Calculated properties

When the lanthanum zirconium palladium antimonide LaZrPd₂Sb₂ [P3̄m1, trigonal] is calculated with r²SCAN, the electron-phonon resistivity at 300 K is 161 micro-ohm cm.
When the Zr-Co-Ga compound ZrCoGa₅ [P4/mmm, tetragonal] is calculated with r²SCAN, the electron-phonon resistivity at 300 K is 17 micro-ohm cm.
We ran r²SCAN on the Pd-Au-Cu-In compound PdAuCuIn [Pmmm, orthorhombic] and found that its electron-phonon resistivity at 300 K is 9 micro-ohm cm.
When the Y-Pt-Al compound YPt₂Al [R3̄m, rhombohedral] is calculated with GGA-PBEsol, the electron-phonon resistivity at 300 K is 13 micro-ohm cm.
We ran r²SCAN on trigonal barium disilicide (-1.5% equibiaxial strain in (0001)) and found that its electron-phonon resistivity at 300 K is 31 micro-ohm cm.
When the Li-Mg-Pd-Sn compound LiMgPdSn [F4̄3m, cubic] is calculated with GGA-PBEsol, the electron-phonon resistivity at 300 K is 8 micro-ohm cm.
We ran GGA-PBEsol on the Sc-Ir-In compound ScIr₂In [Fm3̄m, cubic] and found that its electron-phonon resistivity at 300 K is 8 micro-ohm cm.
We ran r²SCAN on V7Ge [Pm-3] and found that its electron-phonon resistivity at 300 K is 88 micro-ohm cm.
We ran GGA-PBEsol on the Zn-Zr compound ZnZr₃ [P6₃/mmc, hexagonal] (remark: doubtful) and found that its electron-phonon resistivity at 300 K is 116 micro-ohm cm.
We ran r²SCAN on Hf₃NbC₂N₂ [P6̄m2, hexagonal] and found that its electron-phonon resistivity at 300 K is 33 micro-ohm cm.
We ran GGA-PBEsol on the hafnium zirconium nitride HfZr₃N [Pm3̄m, cubic] (remark: doubtful: two programs disagree under PBEsol) and found that its electron-phonon resistivity at 300 K is 26 micro-ohm cm.
We ran GGA-PBEsol on SrAg2Ge2 [I4/mmm] and found that its electron-phonon resistivity at 300 K is 12 micro-ohm cm.
We ran GGA-PBEsol on TiHfCN [P4mm, tetragonal] and found that its electron-phonon resistivity at 300 K is 20 micro-ohm cm.
When ordered Hf₀.₅Zr₀.₅Zn [P4/mmm, tetragonal] is calculated with r²SCAN, the electron-phonon resistivity at 300 K is 23 micro-ohm cm.
When the copper germanide Cu₇Ge [Fm3̄m, cubic] (applied [110]–[001] shear of +0.75%) is calculated with r²SCAN, the electron-phonon resistivity at 300 K is 6 micro-ohm cm.
We ran GGA-PBEsol on LaPtP [P63/mmc] and found that its electron-phonon resistivity at 300 K is 49 micro-ohm cm.